Calculated properties

DFT-PBEsol run on (010) Pt2Mo-type Ni2V surface (#71), 7.1 Å thick layer (remark: doubtful: it includes the strain energy of another functional's geometry) finished: γ_surf = 3.6 J m-2
PET-OMAD-S (machine-learned potential) run on NbPdSi (Pnma), (001) surface, 14.8 Å film finished: γ_surf = 2.3 J m-2
DFT-PBEsol run on (11-20) CoO2Pt surface (#166), 5.6 Å thick layer finished: γ_surf = 1.9 J m-2
DFT-PBEsol run on (100) t-O2Zr surface, 9.1 Å thick layer (remark: doubtful: it includes the strain energy of another functional's geometry) finished: γ_surf = 1.5 J m-2; vs experiment: O2Zr (tetragonal, P42/nmc): mean surface energy = 0.9 J/m² (nanostructure, surface enthalpy, nanocrystalline samples, area from XRD crystallite size, oxide melt solution calorimetry)
DFT-PBE run on (11-20) IrRu surface (#187), 5.5 Å thick layer finished: γ_surf = 3.2 J m-2
DFT (LDA) run on TiGeSi (C2/c), (001) surface, 4.4 Å film finished: γ_surf = 1.9 J m-2
vdW-DF-C09 run on (11-20) HfMoN2 surface (#187), 8.9 Å thick layer (remark: doubtful: it includes the strain energy of another functional's geometry) finished: γ_surf = 2.0 J m-2
PET-OMat-S (machine-learned potential) run on (110) Ge2MoSi2W surface (#12), 9.1 Å thick layer finished: γ_surf = 1.7 J m-2
PET-OMat-S+D3(BJ) (machine-learned potential) run on (110) rock salt INa surface, 4.5 Å thick layer finished: γ_surf = 0.3 J m-2
revPBE run on (11-20) CuPt-ordered AlAs2Ga surface (#160), 8.0 Å thick layer (remark: doubtful: it includes the strain energy of another functional's geometry) finished: γ_surf = 0.5 J m-2
PET-OMat-S (machine-learned potential) run on (10-10) wurtzite InN surface, 12.4 Å thick layer finished: γ_surf = 1.2 J m-2
DFT-PBEsol run on (110) zinc blende BN surface, 14.0 Å thick layer finished: γ_surf = 3.2 J m-2
PET-OMAD-S (machine-learned potential) run on Ti3Nb (I4/mmm), (100) surface, 3.9 Å film finished: γ_surf = 1.6 J m-2
DFT-PBEsol run on (001) B1 NSc surface, 11.3 Å thick layer (remark: doubtful: it includes the strain energy of another functional's geometry) finished: γ_surf = 1.4 J m-2
DFT (LDA) run on (100) β-GaInO3 surface, 6.4 Å thick layer (remark: doubtful: it includes the strain energy of another functional's geometry) finished: γ_surf = 0.6 J m-2
DFT-PBE run on (11-20) NiAs-type NiTe surface (#194), 6.0 Å thick layer (remark: doubtful: it includes the strain energy of another functional's geometry) finished: γ_surf = 0.5 J m-2
WC run on (0001) IrRu2 surface (#164), 19.7 Å thick layer (remark: doubtful: it includes the strain energy of another functional's geometry) finished: γ_surf = 3.2 J m-2
PET-OMat-S (machine-learned potential) run on (001) B1 CTa surface, 13.4 Å thick layer finished: γ_surf = 1.2 J m-2; vs experiment: CTa (phase not stated): mean surface energy = 1.29 J/m² (1373 K)
SevenNet-0 (machine-learned potential) run on (110) HfO4Zr surface (#88), 7.1 Å thick layer finished: γ_surf = 0.9 J m-2
DFT-PBEsol run on (100) Al5AsP4 surface (#82), 17.4 Å thick layer finished: γ_surf = 1.5 J m-2
DFT-PBE run on (11-20) BrCl4K5 surface (#166), 6.8 Å thick layer finished: γ_surf = 0.3 J m-2
MACE-MPA-0+D3(BJ) (machine-learned potential) run on (11-20) GaInS3 surface (#161), 6.4 Å thick layer finished: γ_surf = 0.5 J m-2
DFT-PBEsol run on (100) Ge2Re surface (#12), 16.0 Å thick layer finished: γ_surf = 1.8 J m-2
DFT-PBE run on stishovite (SiO2) (P42/mnm), (110) surface, 6.0 Å film finished: γ_surf = 0.8 J m-2; vs experiment: SiO2 (amorphous): mean surface energy = 0.26 J/m² (296 K, total surface energy, anhydrous, heat of solution)
DFT-PBE run on CuAl2-type Ta2Ni (I4/mcm), (101) surface, 3.8 Å film finished: γ_surf = 2.6 J m-2
DFT (LDA) run on (010) IrO4Ru surface (#65), 9.5 Å thick layer (remark: doubtful: it includes the strain energy of another functional's geometry) finished: γ_surf = 1.9 J m-2
DFT-PBE run on (0001) beta-MoSi2 surface, 6.6 Å thick layer finished: γ_surf = 2.0 J m-2
DFT (LDA) run on (010) MgO4Zn3 surface (#8), 4.9 Å thick layer (remark: doubtful: it includes the strain energy of another functional's geometry) finished: γ_surf = 1.5 J m-2
SevenNet-0 (machine-learned potential) run on CoNi4Al5 (P4/mmm), (110) surface, 4.0 Å film finished: γ_surf = 1.6 J m-2
DFT-PBEsol run on (010) orthorhombic GaLiS2 surface, 3.9 Å thick layer finished: γ_surf = 0.5 J m-2
r²SCAN+D3(BJ) run on (001) NaCl-type AsSn surface, 17.1 Å thick layer (remark: doubtful: it includes the strain energy of another functional's geometry) finished: γ_surf = 0.7 J m-2
r²SCAN+D3(BJ)-ATM run on (11-20) CNTi2 surface (#166), 9.0 Å thick layer finished: γ_surf = 3.7 J m-2